DFT results

When the reaction H2O* + O* → 2 OH* on Mo(110) precovered with 8.0 O per nm² (cell cross-section 1.12 nm^2) is calculated with r2SCAN+rVV10//rev-vdW-DF2 (remark: the same calculation in rev-vdW-DF2 missed its lab check on clean surfaces' barriers; the layer rearranges into a higher form than its reference, and a lower one may exist), the E_act vs. separately adsorbed reactants is 0.46 eV, the Ea,rev (from separately adsorbed products) is 0.77 eV and the transition-state energy relative to that on the clean surface, both referenced to the gas phase is 0.61 eV. When a C atom (bonded to 3 H and C) of intact adsorbed acetic acid on bare Pt(111) slab (at a coverage of 0.94/nm²) is calculated with RPBE ΔSCF on r2SCAN+rVV10 geometries (remark: the hole is probably overscreened in this small cell; a charge-transfer final state, so the main line may lie higher), the C 1s core-level binding energy relative to EF (calibrated against one experimental peak) is 285.60 eV. When a surface Cu atom (bonded to O, and to Cl of the adsorbate; 0.7 Å below the adsorbate-free surface's top heavy atom; Cu-O 1.85 Å, Cu-adsorbate Cl 2.10 Å) beside reacted SiCl4 (split into Cl3Si (on Cu and O) and Cl (on Cu)) on bare, unpassivated (111) Cu2O (at a coverage of 0.81/nm²) is calculated with PBEsol ΔSCF on r2SCAN+rVV10 geometries (remark: its lab check passed, but had no case like this; another termination may be more stable; the surface is metastable, as it has a lower form; includes a rearrangement of the slab; its calibration, in a metal, may not carry over; other products may be lower; less sure for a transition metal in a compound), the Cu 2p3/2 core-level binding energy (CLBE, from the surface's pre-adsorption vacuum level, aligned to one measured peak) is 937.71 eV. When a C atom (bonded to H and 2 O) of intact adsorbed HCOOH on hydroxyl-covered β-Ga2O3(010) slab with 5.8 terminal and 5.8 bridging OH per nm² of surface (at a coverage of 0.73/nm²) is calculated with HSE06 ΔSCF on r2SCAN+rVV10 geometries (remark: its lab check passed, but had no case like this; partly dissociated, with a bond stretched by over 18%; at best metastable, as a reacted form is lower; less sure, as electrons probably drifted into a level that the hole pulls down), the C 1s core-level binding energy (CLBE, from the surface's pre-adsorption vacuum level, aligned to one measured peak) is 294.68 eV. When a F-on-N substitution (F_N) in alpha-GaN (charge 0, C1 symmetry, local vibrational mode: the only one, in a phonon gap) is calculated with PBEsol at r2SCAN's lattice (remark: its lab check passed, but had no case like this), the ν_harm is 401 cm^-1. When Si–Si bond cleavage in the silicon cluster model SiH(OH)2-SiH3 by HF and H3O⁺ in aqueous solution (reactants plus 3 explicit H2O, preformed etchant complex conc. 1 M, associative mechanism) is calculated with LC-ωPBE-D3(BJ)/SMD//B3LYP-D4 (remark: this method missed its lab check), the Gibbs energy of activation at 25 °C taken as the largest increase from the reactants or any preceding minimum is 120.5 kJ/mol and the log10 of the pseudo-first-order Eyring rate constant per bond in s⁻¹ at 25 °C and 1 mol/L preassociated etchant is -8.3. When an O vacancy in amorphous In-Y oxide (In:Y = 5:1) is calculated with HSE06 (relaxed in HSE06) (remark: a learned potential made the glass; not checked against measurements), the standard deviation across sites of the minimum activation energy for a single vacancy jump, in the +2 charge state is 0.40 eV. We ran ωB97M-V/SMD//B3LYP-D4 on the aqueous cleavage of the Si-N bond of Si(NH2)(OH)2-NHSiH3 (a cluster model of silicon nitride) by water (helped by NH3) (3 further explicit waters, etchant at 1 mol/L, associative path) (remark: this method missed its lab check; ωB97M-V's Si-N barriers are far below those from measured etch rates) and found that its electronic part (gas phase) of the Gibbs activation barrier at 25 °C is 9.5 kJ/mol, its continuum solvation component of the Gibbs free energy barrier at 25 °C is -22.1 kJ/mol, its ZPE contribution to ΔG‡ at 25 °C is 10.6 kJ/mol, its thermal enthalpy part of the Gibbs energy barrier at 25 °C is 0.6 kJ/mol and its -TΔS term in the Gibbs free energy barrier at 25 °C is 50.9 kJ/mol.